Task: estimate the v2-sregTM result for the (11-20) face of hexagonal YbPt2B (space group P6222) (3.6 Å thick layer) (remark: doubtful).
Answer: work function 3.7 eV

Task: estimate the HSE06 result for the (10-11) face of rhombohedral Ir3Sn4 (space group R-3m) (3.6 Å thick layer).
Answer: work function 4.2 eV

Task: estimate the r²SCAN result for the (101) surface of Y5Ru4Ni (space group P4/mmm) (13.2 Å film).
Answer: work function 3.2 eV

Q: What does HSE06 give for the (100) face of tetragonal Mn2CoNi (space group I-4m2) (3.5 Å thick layer)?
A: The work function is 3.5 eV.

Q: What does HSE06 give for the (11-20) face of rhombohedral Ti2Mo3 (space group R-3m) (8.8 Å thick layer)?
A: The work function is 4.7 eV.

Q: What does HSE03 give for the (100) face of B19 MoRh (13.1 Å thick layer)?
A: The work function is 4.6 eV.

Q: What does r²SCAN give for a thin (100)-oriented layer of CuAl8 (slab thickness ca. 8 Å, Miller indices {110} in the underlying cubic lattice, Ti substitution at the outermost Al positions)?
A: The work function is 3.6 eV.

Task: estimate the r²SCAN result for the (101) surface of FeSn4 (space group P4/mcc) (8.5 Å film) (remark: doubtful).
Answer: work function 4.2 eV